Simulation summary

| compound | space group | system | functional | remark | result |
|---|---|---|---|---|---|
| amorphous indium gallium zinc oxide with an atomic ratio of In:Ga:Zn = 4:2:3 | - | O atom (bonded to 3 In at 2.03 to 2.18 Å), quenched structure 6, no defects | HSE06 on r2SCAN geometries | such values missed their lab check; a learned potential made the glass | ¹⁷O quadrupole coupling constant (C_Q) 5.45 MHz |
| low-density a-InGaZnO4 (ρ = 4.75 g/cm³) | - | O atom (bonded to 1 In, 1 Ga and 1 Zn; to 2 In and 1 Ga without the defect; 1.79 Å from the defect) at an O vacancy (charge +2; the missing O was bonded to 1 In, 1 Ga and 1 Zn; nearest metals Zn at 1.9 Å, In at 2.2 Å, Ga at 2.5 Å, Ga at 3.2 Å and Ga at 3.3 Å) | HSE06 on r2SCAN geometries | such values missed their lab check; a learned potential made the glass | ¹⁷O quadrupole coupling constant (C_Q) 5.96 MHz |
| Ga2Rh3La | #191 | cell and coordinates from the r²SCAN meta-GGA | r2SCAN with spin–orbit coupling + Boltzmann transport with a constant relaxation time | the same calculation in r2SCAN missed its lab check on Hall coefficients for a constant mean free path; may not be converged; so anisotropic that a polycrystal's value can lie far from the mean | low-field ordinary Hall constant at 295 K for a field applied along the a direction (positive if hole-like) -0.154 ×10⁻¹⁰ m³/C; ordinary weak-field Hall coefficient at 295 K with the field along the c axis (negative for electron-like carriers) 11.2 ×10⁻¹⁰ m³/C; ordinary Hall effect (OHE) coefficient averaged over orientations at 295 K (weak field, negative for electrons) 3.63 ×10⁻¹⁰ m³/C |
| a free-standing (011) film of 4 cation layers cut from polar orthorhombic (Pca21) HfO2 | - | polar axis c, with 3 H2O taken up on each face and 1 × (H⁺ taken off on the positive face and H⁺ added on the negative face) per 37 Å² cell | LDA on r2SCAN+rVV10 geometries | not checked against measurements; some molecules are loosely bound and turn easily; sensitive to the arrangement of H | electron potential energy in vacuum outside the positive polar surface minus that outside the negative one -0.22 eV |
| gas-phase reaction AlCl2(NEtMe) → AlCl(NEtMe) + Cl | - | - | ωB97M-V//PBE0-D3(BJ) | not checked against measurements | bond dissociation enthalpy (BDE) at 298 K 505.4 kJ mol⁻¹; ΔG (298 K, 1 bar) 467 kJ mol⁻¹; ΔG (500 K, 1 bar) 440 kJ mol⁻¹; ΔG (700 K, 1 bar) 412 kJ mol⁻¹ |
| gas-phase conversion of SiBr4 to SiBr3OCH3 via protonolysis by CH3OH with release of HBr | - | - | ωB97X-D3(BJ) | - | reaction entropy change ΔS at 298 K and a pressure of 1 bar 1.2 J/(mol K); ΣZPE(products) − ΣZPE(reactants) -8.9 kJ mol⁻¹ |
| reaction Mo((CH3)3CN)* → Mo(CH3C(CH2)(CH3)N)* + H* on Si-terminated Mo3Si(110) | - | - | r2SCAN+rVV10//rev-vdW-DF2 | the same calculation in rev-vdW-DF2 missed its lab check; the barrier may be too low, as DFT didn't follow the whole path | forward activation barrier from the adsorbed reactant 0.92 eV |
| antipolar o-Hf0.5Zr0.5O2 (Pbca) | - | εxx = εyy = 0% referred to the polar phase's (001) plane, this phase's own lowest-energy orientation, one SQS realization, Hf16Zr16O64 | LDA | not checked against measurements | energy referenced to the polar Pca21 film -15.4 meV per formula unit |